{"formula": "first intermediate in the aqueous cleavage of the Zr-O bond of Zr(OH)3-OZr(OH)3 (a cluster model of ZrO2) by H2O2 (keeping its O-O bond)", "case": "3 further explicit waters, etchant at 1 mol/L, a path on which the metal first binds the new group; at this point: with the bond whole and a new group other than water on the metal", "xc": "B3LYP-D4/C-PCM", "Zr-O bond distance (bond to the leaving group) [angstrom]": 1.925}
{"formula": "gaseous Zr(OH)2⁺", "case": "doublet, cation of: dihydroxozirconium", "xc": "ωB97X-D3(BJ)", "distance between the central Zr atom and a coordinating O atom [angstrom]": 1.857, "angle O-Zr-O [degrees]": 114}
{"formula": "second intermediate in the aqueous cleavage of the Zr-O bond of ZrF3-OZr(OH)3 (a cluster model of ZrO2) by H2O2 (keeping its O-O bond)", "case": "3 further explicit waters, etchant at 1 mol/L, a path on which the metal first binds the new group; at this point: with the bond whole and a new group other than water on the metal", "xc": "B3LYP-D4/C-PCM", "Zr-O bond distance (bond to the leaving group) [angstrom]": 2.158}
{"formula": "gaseous ZrOF2", "case": "name: difluorooxozirconium", "xc": "ωB97X-D3(BJ)", "R_Zr–O [angstrom]": 1.734, "distance between the central Zr atom and a coordinating F atom [angstrom]": 1.945, "angle F-Zr-F [degrees]": 123, "angle F-Zr-O [degrees]": 114}
{"formula": "ZrO2 model cluster ZrF3-OZr(OH)3 at the third transition state of its zirconium–oxygen bond cleavage by H3PO4 in aqueous medium", "case": "3 further explicit waters, etchant at 1 mol/L, a path on which the metal first binds the new group; at this point: Zr-O forms", "xc": "B3LYP-D4/C-PCM", "Zr-O bond distance (bond to the leaving group) [angstrom]": 2.137, "modulus of the imaginary frequency ω_i [cm-1]": 46, "forming Zr–O bond distance [angstrom]": 3.293, "∠(incoming group···central atom–leaving group) [degrees]": 83}
{"formula": "transition state in the aqueous cleavage of the Zr-O bond of Zr(OH)3-OZr(OH)3 (a cluster model of ZrO2) by water", "case": "3 further explicit waters, in pure water, hydrolysis; at this point: Zr-O breaks", "xc": "B3LYP-D4/C-PCM", "Zr-O bond distance (bond to the leaving group) [angstrom]": 3.136, "modulus of the imaginary frequency ω_i [cm-1]": 86}
{"formula": "second transition state in the aqueous cleavage of the Zr-O bond of Zr(OH)3-OZr(OH)3 (a cluster model of ZrO2) by H2O2 (keeping its O-O bond)", "case": "3 further explicit waters, etchant at 1 mol/L, a path on which the metal first binds the new group; at this point: H transfer", "xc": "B3LYP-D4/C-PCM", "Zr-O bond distance (bond to the leaving group) [angstrom]": 1.939, "modulus of the imaginary frequency ω_i [cm-1]": 612}
{"formula": "transition state in the aqueous cleavage of the Zr-O bond of ZrF3-OZr(OH)3 (a cluster model of ZrO2) by acid hydrolysis with H3O⁺", "case": "3 further explicit waters, etchant at 1 mol/L, hydrolysis; at this point: Zr-O breaks", "xc": "B3LYP-D4/C-PCM", "Zr-O bond distance (bond to the leaving group) [angstrom]": 3.227, "modulus of the imaginary frequency ω_i [cm-1]": 138}
{"formula": "the second transition state in the aqueous cleavage of the Zr-O bond of Zr(OH)3-OZr(OH)3 (a cluster model of ZrO2) by HF with H3O⁺", "case": "3 further explicit waters, etchant at 1 mol/L, its parts already together, a path on which the metal first binds the new group; at this point: Zr-O breaks", "xc": "B3LYP-D4/C-PCM", "Zr-O bond distance (bond to the leaving group) [angstrom]": 3.185, "modulus of the imaginary frequency ω_i [cm-1]": 117}
{"formula": "the gas-phase reaction Zr(N(CH3)2)4 + SiH3OH → Zr(N(CH3)2)3(OSiH3) + HN(CH3)2", "case": "second reactant: a molecular model of a lone silanol, in its smallest model; surface modeled: silica", "xc": "ωB97X-D3(BJ)", "Zr-O distance (new bond, first product) [angstrom]": 1.99, "Mayer bond order of the new Zr-O bond in the first product": 0.76, "Hirshfeld stockholder charge on the first product's zirconium atom [e]": 0.72, "new H–N bond length in the second product [angstrom]": 1.01, "Mayer bond order of the second product's new hydrogen–nitrogen bond": 0.98}
{"formula": "gaseous Zr(OH)2⁻", "case": "doublet, anion of: dihydroxozirconium", "xc": "ωB97X-D3(BJ)", "distance between the central Zr atom and a coordinating O atom [angstrom]": 1.985, "angle O-Zr-O [degrees]": 179}
{"formula": "gaseous Zr(O)H2", "case": "name: dihydridooxozirconium", "xc": "ωB97X-D3(BJ)", "R_Zr–O [angstrom]": 1.720, "distance between the central Zr atom and a coordinating H atom [angstrom]": 1.882, "angle H-Zr-H [degrees]": 115, "angle H-Zr-O [degrees]": 108}